{"formula": "reaction HCl* → Cl* + H* on Si-terminated Mo3Si(110) precovered with 11.8 N per nm²", "case": "surface cell area 1.35 nm²", "xc": "optB88-vdW//rev-vdW-DF2", "remark": "the same calculation in rev-vdW-DF2 missed its lab check on clean surfaces' barriers; the surface itself rearranges; the layer rearranges into a higher form than its reference, and a lower one may exist; the layer has a lower arrangement that the search missed; counts from the reactant's rearranged layer; the top may be too high, as its layer is in a higher form than the reactant's; may include a further rebuilding of the surface; the barrier may be far too high, as the top wasn't joined to the reactant; no saddle, as the path falls straight to the products", "proposed-path E_max relative to infinitely separated product adsorbates [eV]": 3.69}